orthorhombic FeWCoNi [Cmme] was studied in MACE-MPA-0 (machine-learned potential), where its Voigt–Reuss–Hill shear modulus equals 134.7 GPa, its aggregate Young's modulus Y (VRH) equals 341.5 GPa, its highest Γ-point phonon frequency of the simulation cell equals 275.1 cm^-1 and its mixing energy relative to W<sub>2</sub>CoNi and Fe<sub>2</sub>CoNi in the Pmmm structure equals -45.80 meV atom⁻¹.
Within RPBE, the (10-11) surface of Ni2Cu3 [R-3m] (8.7 Å film) (remark: doubtful: it includes the strain energy of another functional's geometry) is found to have a γ<sub>surf</sub> of 2.03 J/m2.
The Se_Te[0] defect (site 1 of 2) in Mo2SSeTe2 [P3m1] (24-atom supercell, elemental reference states) was studied in optB88-vdW (remark: doubtful: it includes the strain energy of another functional's geometry), where its E<sub>f</sub> equals -1.09 eV.
Within DFT-PBEsol, a (100)-oriented slab of AgIn (roughly 7 angstroms thick, using the ordered phase's crystallographic axes) is found to have a length of lattice vector a of 3.483 Å, a unit-cell edge length b of 4.839 Å, an average distance from each atom to its closest neighbor of 2.894 Å and a thickness between the outermost atoms of 5.166 Å.
Within PBE+D3(BJ), a two-dimensional (2D) nanosheet of rhombohedral Sb<sub>2</sub>Se<sub>2</sub>Te [R-3m] (3 layers thick) is found to have an E<sub>vac</sub> − E<sub>VBM</sub> of 4.99 eV.
Within DFT-r2SCAN, Si substituting for In in CuAu-ordered InGaP2 [P-4m2] (1 in 8) is found to have a computed largest gap near E<sub>F</sub> of 1.407 eV and a computed E<sub>LUMO</sub> − E<sub>HOMO</sub> of 0.000 eV. In experiments on undoped Ga0.5In0.5P (alloy, F-43m), the band gap is 1.9 eV (298 K, direct, disordered, lattice-matched to GaAs, spectroscopic ellipsometry).
monoclinic HfZrGe<sub>2</sub>O<sub>8</sub> [Cm] was studied in MACE-MPA-0 (machine-learned potential), where its formation energy from the elements equals -2.64 eV/atom.
A (100)-oriented surface of tetragonal AgCuAl [I4mm] (slab thickness = 11.0 Å) was studied in DFT-r2SCAN, where its γ<sub>surf</sub> equals 1.45 J/m2.